{"compound": "CaCrO₈P₂", "space_group": "C2/m, no. 12", "method": "r2SCAN+U", "stiffness matrix element C44 [GPa]": 67.1, "stiffness matrix element C55 [GPa]": 57.2, "stiffness matrix element C66 [GPa]": 57.0, "stiffness matrix element C15 [GPa]": -26.9, "stiffness matrix element C25 [GPa]": -24.5, "stiffness matrix element C35 [GPa]": -11.9}
{"compound": "CuO", "space_group": "I4/m, no. 87", "method": "DFT-r2SCAN", "stiffness matrix element C11 [GPa]": 113, "stiffness matrix element C12 [GPa]": 60.3, "stiffness matrix element C13 [GPa]": 79.4, "stiffness matrix element C33 [GPa]": 343, "stiffness matrix element C44 [GPa]": 57.1, "stiffness matrix element C66 [GPa]": 29.6}
{"compound": "AlN₂SnZr₄", "space_group": "P6̄m2, no. 187", "method": "DFT-r2SCAN", "stiffness matrix element C11 [GPa]": 262, "stiffness matrix element C12 [GPa]": 81.7, "stiffness matrix element C13 [GPa]": 104, "stiffness matrix element C33 [GPa]": 258, "stiffness matrix element C44 [GPa]": 107}
{"compound": "CNb₃S₃", "space_group": "P2₁/m, no. 11", "method": "DFT-r2SCAN", "stiffness matrix element C46 [GPa]": -1.6}